Calculated properties

Compound  Symmetry  Method  Result
Zr6PTe2  P-62m  r2SCAN  maximum ρλ over the transport axes 31.8 ×10⁻¹⁶ Ω m²
ScNiIrSi2  No. 119  r2SCAN  maximum ρλ over the transport axes 22.5 ×10⁻¹⁶ Ω m²
Pd3Ag2As2  No. 12  r2SCAN  maximum ρλ over the transport axes 27.2 ×10⁻¹⁶ Ω m²
MgZrTi2C  No. 123  r2SCAN  maximum ρλ over the transport axes 47.8 ×10⁻¹⁶ Ω m²
RbCr2F12  No. 1  r2SCAN+U+rVV10  maximum ρλ over the transport axes 302 ×10⁻¹⁶ Ω m²; spin polarization P of the electric current 100 %
Zr6AgSb2  No. 189  r2SCAN  maximum ρλ over the transport axes 48.7 ×10⁻¹⁶ Ω m²
La2CoIn  No. 123  r2SCAN  maximum ρλ over the transport axes 24.6 ×10⁻¹⁶ Ω m²; spin polarization P of the electric current 24 %
Y3Zr3Rh9Si2  No. 189  r2SCAN  maximum ρλ over the transport axes 67.4 ×10⁻¹⁶ Ω m²
La2Pt4CuSn3  No. 115  r2SCAN  maximum ρλ over the transport axes 41.6 ×10⁻¹⁶ Ω m²
LaPtZn  Pnma  r2SCAN  maximum ρλ over the transport axes 30.8 ×10⁻¹⁶ Ω m²
Hf4Mn3Ru  No. 123  r2SCAN  maximum ρλ over the transport axes 35.5 ×10⁻¹⁶ Ω m²; spin polarization P of the electric current -7 %
CaY5Zn6  Cmmm  r2SCAN  maximum ρλ over the transport axes 18.9 ×10⁻¹⁶ Ω m²
Y3Mg9Pd2  No. 71  r2SCAN  maximum ρλ over the transport axes 20.9 ×10⁻¹⁶ Ω m²
RhTiRuSe4  No. 8  r2SCAN  maximum ρλ over the transport axes 33.2 ×10⁻¹⁶ Ω m²; spin polarization P of the electric current -2 %
Nb3VMn8  No. 1  r2SCAN  maximum ρλ over the transport axes 45.8 ×10⁻¹⁶ Ω m²
Cr6CN2  No. 162  r2SCAN  maximum ρλ over the transport axes 25.8 ×10⁻¹⁶ Ω m²
Sn5AsTe4  No. 79  r2SCAN+rVV10  maximum ρλ over the transport axes 32.0 ×10⁻¹⁶ Ω m²
Sr2Au3Al4Sn  No. 115  r2SCAN  maximum ρλ over the transport axes 27.8 ×10⁻¹⁶ Ω m²
Sn3P4  No. 166  r2SCAN+rVV10  maximum ρλ over the transport axes 45.2 ×10⁻¹⁶ Ω m²
In6SnBi4  P-6m2  r2SCAN+rVV10  maximum ρλ over the transport axes 24.9 ×10⁻¹⁶ Ω m²
Ag5In2Ga4  No. 12  r2SCAN  maximum ρλ over the transport axes 14.2 ×10⁻¹⁶ Ω m²
V3Rh3Pd2  Pmmm  r2SCAN  maximum ρλ over the transport axes 17.3 ×10⁻¹⁶ Ω m²
Ba2PdRuO6  No. 87  r2SCAN  maximum ρλ over the transport axes 742 ×10⁻¹⁶ Ω m²
Ba2Pt2In3Sn  No. 8  r2SCAN  maximum ρλ over the transport axes 26.3 ×10⁻¹⁶ Ω m²